formula & system & functional & remark & CBM depth below vacuum [eV] \\
\hline
BiSbSe$_3$ & atomically thin sheet & PBEsol+D3 & doubtful & 5.00 \\
BiAsSeTe$_2$ & atomically thin sheet & r2SCAN & - & 4.60 \\
ordered ZrS$_{1.5}$Se$_{0.5}$ & atomically thin sheet & r2SCAN+rVV10 & - & 5.27 \\
SnBiSbTe4 & sheet & PBEsol & - & 4.37 \\
boron arsenide (BAs) & atomically thin sheet & r2SCAN+D3(BJ) & - & 4.10 \\
As2Se3 & sheet & PBE & - & 4.51 \\
indium(I) iodide (InI) & atomically thin sheet, biaxial in-plane strain ε = +0.8% & PBEsol & - & 2.85 \\
tin(IV) sulfide (SnS$_2$) & atomically thin sheet, biaxial in-plane strain ε = +1.5% & HSE06@PBE & - & 5.01 \\